{"formula": "clean amorphous Al2O3", "case": "surface Al atom (bonded to 3 O; 0.5 Å below the surface's top heavy atom)", "xc": "r²SCAN ΔSCF on r²SCAN+rVV10 geometries", "remark": "one small patch, and a learned potential made the glass; its calibration, in a metal, may not carry over", "core-level Al 2p3/2 binding energy (from the vacuum level, calibrated to one measured line) [eV]": 79.98}
{"formula": "wz-AlN:Ca,Ge with 25% Ca and 25% Ge as percentages of all cation sites", "case": "fully relaxed, single Al24Ca12Ge12N48 SQS", "xc": "r2SCAN", "longitudinal sound speed along c at open circuit [km/s]": 8.38}